tetragonal WFe₅ (P4/mmm, No. 123) was studied in DFT (r2SCAN), where its unscreened free-carrier plasma energy ħω_p equals 4.72 eV, its lowest plasmon energy ħω_pl equals 15.98 eV, its plasmonic quality factor −ε_1/ε_2 at 633 nm equals 0.05, its solar absorptivity of the opaque material equals 38 %, its visible light transmittance of a 10 nm film equals 20 % and its bandwidth of hyperbolic dispersion equals 0.00 eV.
Within DFT (r2SCAN), CoRuIr2 (I4/mmm) is found to have a density of states at the Fermi level with spin-orbit coupling of 1.10 per eV per atom and a binding energy per atom relative to free atoms (SOC included) of 5.84 eV atom⁻¹.